1. dicobalt nitride, (100)-oriented film, about 8 Å thick, with copper in place of the outermost cobalt: HSE06 hybrid DFT calculated band gap E_g 0.0 eV
2. AuInSb [F-43m], (110) surface, 7.1 Å film: HSE06 hybrid DFT calculated band gap E_g 0.0 eV
3. CsNaSb [I4/mmm], (100) surface, 5.5 Å film: r2SCAN meta-GGA (remark: doubtful: the gap is so narrow that the bands may be crossed or inverted) calculated band gap E_g 0.1 eV
4. WMoGe2 [P-6m2], (11-20) surface, 11.1 Å film: r2SCAN meta-GGA calculated band gap E_g 0.0 eV
5. Ba2PdO3 [Immm]: HSE06 hybrid DFT calculated band gap E_g 1.7 eV
6. SrRuGa, (101) film, about 8 Å thick (on the ordered crystal's own axes), with Ge for the outermost Ga: HISS calculated band gap E_g 0.0 eV
7. Fe₃Sn(111) slab [Pm3̄m], thickness t = 4.3 Å: PBEsol+DMFT calculated band gap E_g 0.0 eV
8. RbBrF₂(112̄0) slab [R3̄m], thickness t = 9.1 Å: r2SCAN meta-GGA calculated band gap E_g 3.4 eV
9. YIrPtSi₂(100) slab [P4/nmm], thickness t = 8.2 Å: HSE12 calculated band gap E_g 0.0 eV
10. TaNi₂Si₂ [Fmmm]: DFT (PBEsol) calculated band gap E_g 0.0 eV
11. SnSiGeSe₆ [C2]: M06-SX calculated band gap E_g 2.5 eV
12. RuIr5 [P4/mmm], (110) surface, 3.8 Å film: DFT-LDA calculated band gap E_g 0.0 eV
13. SrMgC₄ [C2/m]: HSE12s calculated band gap E_g 3.0 eV
14. TiRuRhZn(110) slab [P4mm], thickness t = 8.6 Å: DFT (PBEsol) calculated band gap E_g 0.0 eV
15. BaEu₃Ti₄O₁₀ [I4/mmm]: DFT (PBEsol) calculated band gap E_g 0.0 eV
16. SrZnIn₂Sn [I4mm]: BEEF-vdW calculated band gap E_g 0.0 eV
17. Hf2CN [P4/nmm], (100) surface, 8.0 Å film: r2SCAN+SOC calculated band gap E_g 0.0 eV
18. SnTa₂Te₆ [P1̄]: TM calculated band gap E_g 0.0 eV
19. Ba₂HgO₂Br₂(010) slab [C2/m], thickness t = 6.4 Å: DFT (PBEsol) calculated band gap E_g 2.8 eV
20. ReFeP, (010)-oriented film, thickness: approx. 8 Å: HSE06 hybrid DFT calculated band gap E_g 0.0 eV
21. PtPd3Ag2 [P21/m], (100) surface, 7.9 Å film: r2SCAN meta-GGA calculated band gap E_g 0.0 eV
22. FeAsP [P2/m]: HSE06 hybrid DFT calculated band gap E_g 1.2 eV
23. ZrPbO4 [I41/a], (110) surface, 7.4 Å film: HSE06 hybrid DFT calculated band gap E_g 2.4 eV
24. Ag₄CuIn [P3m1]: HSE12 calculated band gap E_g 0.0 eV
25. Rb₂TiBr₄I₂(010) slab [C2/m], thickness t = 7.5 Å: N12-SX calculated band gap E_g 2.5 eV
26. Y₅HfP₆(010) slab [C2/m], thickness t = 5.9 Å: HSE06 hybrid DFT calculated band gap E_g 0.0 eV
27. V4ZnAlC2 [Amm2]: optPBE-vdW calculated band gap E_g 0.0 eV
28. AuSn(110) slab [P4/mmm], thickness t = 9.7 Å: PBEsol+D3(BJ) calculated band gap E_g 0.0 eV; vs measured: bulk AuSn (B8_1, P63/mmc): band gap 0 eV (a metal, no gap)
29. ordered In₀.₅Al₀.₅P₀.₇₅As₀.₂₅ [P3m1]: DFT-LDA calculated band gap E_g 1.1 eV
30. dinickel silicide(101̄0) slab [P6̄2m], thickness t = 5.5 Å: DFT (PBEsol) calculated band gap E_g 0.0 eV; vs measured: bulk Ni2Si (Pnma): band gap 0 eV (metallic, no gap)
31. Cs₂NaAs [P6₃/mmc]: GW (G₀W₀@r2SCAN) calculated band gap E_g 0.8 eV
32. Y₂CuTe [Cmcm]: r2SCAN meta-GGA calculated band gap E_g 0.0 eV